Formula & Space group & System & Functional & Result \\
\hline
trigonal Hf$_{3}$NbAl$_{2}$C$_{2}$ & P3m1 & - & r²SCAN & volume 16.0 Å³ per atom \\
BaCa2Y6O12 & P-6 & (11-20) surface & r²SCAN & surface energy 1.13 J/m² \\